| Compound | Symmetry | Functional | Result |
|---|---|---|---|
| trigonal Al₃PBi₂ | P3m1, trigonal | vdW-DF3-opt1 | formation energy from the elements -0.08 eV/atom |
| orthorhombic Cd₅Hg₂S₆Se | Imm2, orthorhombic | GW (G0W0 from r2SCAN) | computed lowest direct bandgap 0.979 eV |
| rhombohedral ordered LuTe₀.₅S₀.₅ | R3̄m, rhombohedral | SevenNet-l3i5 (machine-learned potential) | atomic volume 23.6 Å³/atom |
| hexagonal Ca₄N₂ClI | P6̄m2, hexagonal | PET-OMat-S (machine-learned potential) | atomic volume 21.3 Å³/atom |
| cubic SnPd₂Cu | Fm3̄m, cubic | HISS+SOC | atomic volume 15.3 Å³/atom |
| rhombohedral NaGaIn₂Br₆ | R3̄, rhombohedral | DFT (LDA) | hole conductivity effective mass (directional harmonic mean) 0.726 m_0 |
| trigonal ZnSiN₂ | P3m1, trigonal | PET-MAD-S 1.6 (machine-learned potential) | atomic volume 10.4 Å³/atom |
| monoclinic K₂CdSiS₄ | C2, monoclinic | SG4 | mean electronic dielectric constant ε∞ 4.352; directionally averaged long-wavelength refractive index 2.086 |